r2SCAN+rVV10 predicts that rhombohedral NiS (11-20) grown on rhombohedral RbErS2 (10-14) (remark: this method failed a lab check: work of separation) has a work of separation of 0.492 J m-2.

r2SCAN+rVV10 with HSE06 band edges predicts that a tetragonal Cs2HgO2 (110)/cubic Si (100) stack, fit 3 has a barrier height for holes going from Cs2HgO2 to Si of -1.58 eV and a barrier height for electrons going from Si to Cs2HgO2 of 0.709 eV.

r2SCAN+rVV10 predicts that SiC (100) (F-43m) grown on cubic SrSe (100) has a work of separation of 1.63 J m-2, a shortest nearest-neighbour distance across the interface of 2.29 Å and an interfacial dipole energy of 2.60 eV.

r2SCAN+rVV10 with HSE06 band edges gives P63/mmc PdTe(10-10) on Ia-3 La2O3(110) (remark: this method failed a lab check: a barrier's change between two metals on one substrate) an n-type Schottky barrier of 2.48 eV and a p-type Schottky barrier of 2.43 eV.

r2SCAN+rVV10 predicts that cubic NiAl (110) grown on rhombohedral Al2O3 (01-12), fit 2 (remark: this method failed a lab check: work of separation) has a work of separation of 1.20 J m-2.

r2SCAN+rVV10 predicts that Pm-3m TmMg(100) on I-42m Cu2ZnGeS4(001) has a shortest nearest-neighbour distance across the interface of 2.54 Å and an interfacial dipole energy of -1.32 eV.

DFT (r2SCAN) predicts that Al with Ga in solid solution (500 K) has a grain boundary segregation free energy of -0.243 eV, a lowest site segregation energy ΔE_seg of -0.300 eV and a volume change per solute atom of 0.991 Å^3.

r2SCAN+rVV10 with HSE06 band edges predicts that P63mc MoN(11-20) on Pnna BiNbO4(010) (remark: this method failed a lab check: a barrier's change between two metals on one substrate) has an n-type Schottky barrier of 1.10 eV and a p-type Schottky barrier of 3.04 eV.

r2SCAN+rVV10 predicts that matlockite-type PbBrF (001) grown on monoclinic Ga2O3 (100) has a work of separation of 0.316 J m-2, a shortest nearest-neighbour distance across the interface of 2.97 Å and an interfacial dipole energy of -0.212 eV.

HSE06 with r2SCAN's spin-orbit shift predicts that the Mg(OH)2/Bi2Se3 vdW heterojunction (remark: unreliable, as it has next to no gap) has a calculated bandgap of Bi2Se3 of 0.915 eV and a calculated bandgap of Mg(OH)2 of 4.69 eV.

r2SCAN+rVV10 gives ML PtS2 contacted by Os (0001) an energy per unit area to separate the interface into unrelaxed slabs of 1.97 J m-2, a height of the monolayer above the substrate surface of 2.21 Å, a contact work function of 5.50 eV and a sheet-induced vacuum level shift of -0.117 eV.

r2SCAN with HSE06 band edges predicts that the WGe2/Si (001) interface has an n-type Schottky barrier of 0.526 eV and a p-type Schottky barrier of 0.593 eV.